Simulation summary

Task: estimate the r2SCAN on r2SCAN+rVV10 geometries result for a surface Zn atom (bonded to 4 O, and to O of the adsorbate; 2.4 Å below the adsorbate-free surface's top heavy atom) beside the adsorbed product of the step O-AlCl2* + H2O → O-AlCl(OH)* + HCl (earlier: AlCl3 monomer binds at O-H and loses Cl as HCl) on non-crystalline InGaZnO4 carrying 6.9 OH per nm² of surface (adsorbate coverage of 0.86 per nm²) (remark: one small patch, and a learned potential made the glass; the surface is metastable, as it has a lower form; the product may have lower forms).
Answer: Bader charge of Zn (ground state) 1.35 e and Bader charge of Zn (with the core hole, counting its charge) 1.96 e

Q: What does r2SCAN on r2SCAN+rVV10 geometries give for a surface Zn atom (bonded to 4 O; 1.3 Å below the adsorbate-free surface's top heavy atom; one of 2 alike) beside the adsorbed product of the step O-ZnEt* + O3 → O-Zn(OOOEt)* (earlier: ZnEt2 binds at O-H and loses Et as C2H6) on ZnO(0001) (wurtzite, hydroxylated, 5.6 bridging OH/nm²) (adsorbate coverage of 0.92 per nm²) (remark: the slab has an unscreened polarization field; the product may have lower forms)?
A: The Bader charge of Zn (ground state) is 1.27 e, the Bader charge of Zn (with the core hole, counting its charge) is 1.81 e and the range of the initial-state Zn 2p3/2 shifts over the like atoms (highest less lowest) is 0.18 eV.